Within MACE-MPA-0 (machine-learned potential), CuGaO2 (#160) (uniaxially strained by +2.25% along [11-20], zero transverse strain) is found to have a ΔE vs. the undeformed cell of 3.774 meV per atom and a uniaxial stress (tension positive) of 4.230 GPa.

VSn2S4Se2 (#156) was studied in PBEsol (remark: doubtful: it includes the strain energy of another functional's geometry), where its E_form equals -0.46 eV/atom.

Within SCAN, SiGe (#51) (under an applied pressure of 6 GPa) is found to have a theoretical minimum direct energy gap of 0.701 eV.

Within LDA, corundum-type Ti2O3 (biaxially strained by +1% in the (10-10) plane, cell otherwise fixed) (remark: doubtful) is found to have a density of states N(E) averaged over approximately EF ± 0.2 eV of 0.412 states/eV per atom.